DFT results

* free-standing slab model of the anatase (I41/amd) TiO<sub>2</sub> (112) surface containing 6 cation layers, in-plane lattice constants optimized, areas taken before relaxation, unpassivated: r2SCAN+rVV10 (remark: not checked against measurements; these methods wrongly put other TiO2 phases below rutile) formation energy from the bulk rutile polymorph (P42/mnm) 351.0 meV per cation, E<sub>bulk</sub>(parent crystal) − E<sub>bulk</sub>(rutile, P42/mnm) -4.3 meV per cation